At the DFT-r2SCAN level, a Σ = 9 (114) CSL boundary in copper containing an interstitial S atom at site 1 and O in place of the loosely packed host atom shows an excess free volume of 0.970 Å and a specific GB resistivity γ of 0.96 fΩ m².

At the DFT-r2SCAN level, a Σ9(114) grain boundary in Mo with C in hole 3 and S for its tight atom shows an excess free volume of 1.07 Å and a specific GB resistivity γ of 1.562 fΩ m².

According to DFT-r2SCAN, the Σ5(310) GB of Cu with the loose-site Cu atom replaced by S has an excess free volume of 1.17 Å and a specific GB resistivity γ of 0.966 fΩ m².

According to DFT-r2SCAN, a (10-13) grain boundary in Ru with C at interstitial site 1 and a vacancy at the compressed site has an excess free volume of 0.792 Å and a specific GB resistivity γ of 0.624 fΩ m².

At the DFT-r2SCAN level, the Ir Σ19(331) GB with Cl substituting for Ir at the open site shows an excess free volume of 1.38 Å and a specific GB resistivity γ of 0.754 fΩ m².

At the DFT-r2SCAN level, a (10-13) grain boundary in Ru with N in hole 1 and O for its tight atom shows an excess free volume of 0.940 Å and a specific GB resistivity γ of 0.686 fΩ m².

At the DFT-r2SCAN level, a Σ13(320) molybdenum grain boundary with carbon replacing the host atom at the large-volume site shows an excess free volume of 0.431 Å and a specific GB resistivity γ of 0.867 fΩ m².

At the DFT-r2SCAN level, the O-substituted (10-11) grain boundary of Ru (large-volume site) shows an excess free volume of 1.01 Å and a specific GB resistivity γ of 1.063 fΩ m².

According to DFT-r2SCAN, a Σ17(223) grain boundary in Co with C at interstitial site 1 has an excess free volume of 0.0734 Å and a specific GB resistivity γ of 0.843 fΩ m².

At the DFT-r2SCAN level, the second configuration of the (10-15) grain boundary in ruthenium shows an excess free volume of 0.268 Å and a specific GB resistivity γ of 0.654 fΩ m².

At the DFT-r2SCAN level, a Σ5(100) twist grain boundary in Cu with O at interstitial site 2 shows an excess free volume of 0.576 Å and a specific GB resistivity γ of 0.507 fΩ m².

According to DFT-r2SCAN, a 2-fold supercell of the Σ9(221) cobalt grain boundary with phosphorus in interstice 1 and fluorine substituted at the tight site has an excess free volume of 0.887 Å and a specific GB resistivity γ of 1.036 fΩ m².